Calculated properties

r2SCAN meta-GGA gives Ca5Si2N6 (space group C2/m) a modulus of elasticity in shear of 52 GPa and an elastic modulus (E) of 133 GPa. r2SCAN+rVV10 gives Fr₂K₄Co₂O₅ (space group P4₂/mnm, No. 136) a modulus of elasticity in shear of 9.9 GPa and an elastic modulus (E) of 27.4 GPa. r2SCAN+U+rVV10 predicts that Cu(IO3)2 (space group P21/m) has a modulus of elasticity in shear of 26 GPa and an elastic modulus (E) of 64 GPa. r2SCAN meta-GGA predicts that TmPd₅As (space group P4/mmm, No. 123) has a modulus of elasticity in shear of 55 GPa and an elastic modulus (E) of 148 GPa. r2SCAN+rVV10 gives IrSbS (space group Pca2₁, No. 29) a modulus of elasticity in shear of 100 GPa and an elastic modulus (E) of 248 GPa. r2SCAN+U predicts that MnCrF5 (space group C2/c) has a modulus of elasticity in shear of 37 GPa and an elastic modulus (E) of 96 GPa. r2SCAN meta-GGA gives KSbO2 (space group C2/c) a modulus of elasticity in shear of 18 GPa and an elastic modulus (E) of 46 GPa. r2SCAN meta-GGA gives AgZn₂AlS₄ (space group I-42m, No. 121) a modulus of elasticity in shear of 28 GPa and an elastic modulus (E) of 75 GPa. r2SCAN meta-GGA gives NbNi (space group Cmcm, No. 63) a modulus of elasticity in shear of 55 GPa and an elastic modulus (E) of 151 GPa. Experiment gives NbNi (amorphous) a Young's modulus of 132 GPa (298 K). r2SCAN+rVV10 predicts that In₅P₃S₃ (space group Cm, No. 8) has a modulus of elasticity in shear of 22 GPa and an elastic modulus (E) of 57 GPa. r2SCAN meta-GGA gives Zn₃In₂O₆ (space group P1, No. 1) a modulus of elasticity in shear of 46 GPa and an elastic modulus (E) of 124 GPa. r2SCAN meta-GGA predicts that PaPt₂Al (space group P6₃/mmc, No. 194) has a modulus of elasticity in shear of 60 GPa and an elastic modulus (E) of 162 GPa.